First-principles data

According to PBEsol, Sc₂TiPt₃ intermetallic (space group Immm, no. 71) has a computed band gap of 0.00 eV.
At the HSE06 level, the calcium tin oxide Ca₆Sn₂O (space group Fm-3m, no. 225) shows a computed band gap of 0.65 eV.
According to r2SCAN, the strontium tungsten oxide Sr₇W₄O₁₉ (space group C2/m, no. 12) has a computed band gap of 3.19 eV.
According to revTPSS, the zinc zirconium nitride ZnZr₆N₄ (space group Cmcm, no. 63) has a computed band gap of 0.00 eV.